Within transition-state theory on rev-vdW-DF2//r²SCAN+rVV10, the reaction Ru(tmm)(CO)3 → Ru(tmm)(CO)2* + CO* (Ru(tmm)(CO)3 = tricarbonyl(trimethylenemethane)ruthenium) at a full inhibitor layer of 1,3-dimethylimidazol-2-ylidene (bound by IMe → C5H7N2* + ½ H2; 3.4 per nm²) on clean Cu(111) surface (1.48 nm² periodic slab, gas held at 10 Pa) (remark: not checked against measurements; an unconfirmed saddle; with estimated vibrations) is found to have a base-10 logarithm of the per-site net rate in s⁻¹ at 150 °C, assuming no competing reactions of -16.9, a base-10 logarithm of the per-site net rate in s⁻¹ at 250 °C, assuming no competing reactions of -13.9 and a base-10 logarithm of the per-site net rate in s⁻¹ at 350 °C, assuming no competing reactions of -13.2.

Within transition-state theory on r²SCAN+rVV10, the reaction Hf(NMe2)4 → Hf(NMe2)3* + NMe2* (Hf(NMe2)4 = tetrakis(dimethylamido)hafnium) at a full inhibitor layer of pivalic acid (bound by tBuCOOH → C5H9O2* + ½ H2; 3.8 per nm²) on bare Ru(0001) (1.57 nm² cell, gas at 10 Pa) (remark: not checked against measurements; from a constrained structure, not a true saddle; the final products' energy is unknown; with estimated vibrations) is found to have a base-10 logarithm of the per-site net rate in s⁻¹ at 150 °C, assuming no competing reactions of -62.6, a base-10 logarithm of the per-site net rate in s⁻¹ at 250 °C, assuming no competing reactions of -51.9 and a base-10 logarithm of the per-site net rate in s⁻¹ at 350 °C, assuming no competing reactions of -44.6.

Within transition-state theory on optB88-vdW//r²SCAN+rVV10, the reaction O-H* + Hf(NMe2)4 → O-Hf(NMe2)3* + HNMe2 (Hf(NMe2)4 = tetrakis(dimethylamido)hafnium) at a full inhibitor layer of 1,3-dimethylimidazol-2-ylidene (bound by IMe + H* → C5H9N2*; 0.8 per nm²) on amorphous HfO2 with 6.7 OH per nm² (1.19 nm² cell, gas at 10 Pa) (remark: not checked against measurements; crowded by its periodic images; one patch of a glass that a learned potential made; with estimated vibrations) is found to have a base-10 logarithm of the per-site net rate in s⁻¹ at 150 °C, assuming no competing reactions of 4.1, a base-10 logarithm of the per-site net rate in s⁻¹ at 250 °C, assuming no competing reactions of 4.1 and a base-10 logarithm of the per-site net rate in s⁻¹ at 350 °C, assuming no competing reactions of 4.0.

The reaction O-H* + MoO2Cl2 → O-MoO2Cl* + HCl at a full inhibitor layer of iodoethane (bound by EtI + H* → C2H5* + HI; 4.5 per nm²) on amorphous Al2O3 surface with an OH density of 7.2 nm⁻² (1.11 nm² periodic slab, gas held at 10 Pa) was studied in transition-state theory on ωB97M-V//r²SCAN+rVV10 (remark: not checked against measurements; a higher saddle may lie on the way; an unconfirmed saddle; one patch of a glass that a learned potential made; the separated products may be too high; the slab has a lower form; with estimated vibrations), where its base-10 logarithm of the per-site net rate in s⁻¹ at 250 °C, assuming no competing reactions equals 3.9, its base-10 logarithm of the per-site net rate in s⁻¹ at 400 °C, assuming no competing reactions equals 3.0 and its base-10 logarithm of the per-site net rate in s⁻¹ at 550 °C, assuming no competing reactions equals 2.3.

The reaction OH* + PhCOOH → C7H5O2* + H2O (PhCOOH = benzoic acid) on methylated amorphous SiO2 (a model of SiOCH), with 2.8 Si-CH3 and 1.4 OH per nm² (1.45 nm² cell, gas at 10 Pa) was studied in transition-state theory on r²SCAN+rVV10 (remark: this method missed its lab check on sticking probabilities; one patch of a glass that a learned potential made; the slab may have a lower form), where its base-10 logarithm of the per-site net rate in s⁻¹ at 150 °C, assuming no competing reactions equals -4.0, its base-10 logarithm of the per-site net rate in s⁻¹ at 250 °C, assuming no competing reactions equals -3.5, its base-10 logarithm of the per-site net rate in s⁻¹ at 350 °C, assuming no competing reactions equals -3.2 and its base-10 logarithm of the per-site net rate in s⁻¹ at 450 °C, assuming no competing reactions equals -2.9.

Within transition-state theory on r²SCAN+rVV10, the reaction Mo(PhEt)2 → Mo(PhEt)* + PhEt* (Mo(PhEt)2 = bis(ethylbenzene)molybdenum) at a full inhibitor layer of trimethoxy(propyl)silane (bound by Si(nPr)(OMe)3 → SiC5H13O2* + CH3O*; 1.7 per nm²), less one molecule per cell, on bare TiN(100) slab (1.78 nm² periodic slab, gas held at 10 Pa) (remark: not checked against measurements; a by-product's leaving isn't counted; a spectator ligand has slipped on or left its metal; an unconfirmed saddle; its electronic state is in doubt; with estimated vibrations) is found to have a base-10 logarithm of the per-site net rate in s⁻¹ at 150 °C, assuming no competing reactions of -14.4, a base-10 logarithm of the per-site net rate in s⁻¹ at 250 °C, assuming no competing reactions of -12.0 and a base-10 logarithm of the per-site net rate in s⁻¹ at 350 °C, assuming no competing reactions of -10.3.

The reaction Ru(tmm)(CO)3 → Ru(tmm)(CO)2* + CO (Ru(tmm)(CO)3 = tricarbonyl(trimethylenemethane)ruthenium) at a full inhibitor layer of (dimethylamino)trimethylsilane (bound by SiMe3(NMe2) + H* → SiC3H9* + C2H7N; 2.0 per nm²) on β-phase Si3N4(0001) covered by 6.0 OH and 6.0 NH per nm² (1.50 nm² periodic slab, gas held at 10 Pa) was studied in transition-state theory on rev-vdW-DF2//r²SCAN+rVV10 (remark: not checked against measurements; a higher saddle may lie on the way; an unconfirmed saddle; the slab has a lower form; with estimated vibrations), where its base-10 logarithm of the per-site net rate in s⁻¹ at 150 °C, assuming no competing reactions equals -34.3, its base-10 logarithm of the per-site net rate in s⁻¹ at 250 °C, assuming no competing reactions equals -27.8 and its base-10 logarithm of the per-site net rate in s⁻¹ at 350 °C, assuming no competing reactions equals -23.3.

The reaction Hf(NMe2)4 → Hf(NMe2)3* + NMe2* (Hf(NMe2)4 = tetrakis(dimethylamido)hafnium) at a full inhibitor layer of 1,3-dimethylimidazol-2-ylidene (bound by IMe → C5H7N2* + ½ H2; 3.4 per nm²), less one molecule per cell, on clean W(110) surface (1.48 nm² periodic slab, gas held at 10 Pa) was studied in transition-state theory on r²SCAN+rVV10 (remark: not checked against measurements; the product can fall back, so it assumes a further step that takes 1 s; with estimated vibrations), where its base-10 logarithm of the per-site net rate in s⁻¹ at 150 °C, assuming no competing reactions equals -25.7, its base-10 logarithm of the per-site net rate in s⁻¹ at 250 °C, assuming no competing reactions equals -24.5 and its base-10 logarithm of the per-site net rate in s⁻¹ at 350 °C, assuming no competing reactions equals -23.7.

Within transition-state theory on rev-vdW-DF2//r²SCAN+rVV10, the reaction MoCp2H2 → C10H11Mo* + H* (by C-H scission; MoCp2H2 = bis(cyclopentadienyl)dihydridomolybdenum) at a full inhibitor layer of acetic acid (bound by AcOH → C2H3O* + O* + ½ H2; 3.9 per nm²), less one molecule per cell, on clean Mo(110) surface (1.54 nm² periodic slab, gas held at 10 Pa) (remark: not checked against measurements; a spectator ligand has slipped on or left its metal; no path to this product was searched; the inhibitors move aside, over an unknown barrier; with estimated vibrations) is found to have a base-10 logarithm of the per-site net rate in s⁻¹ at 150 °C, assuming no competing reactions of -5.1, a base-10 logarithm of the per-site net rate in s⁻¹ at 250 °C, assuming no competing reactions of -4.3 and a base-10 logarithm of the per-site net rate in s⁻¹ at 350 °C, assuming no competing reactions of -3.7.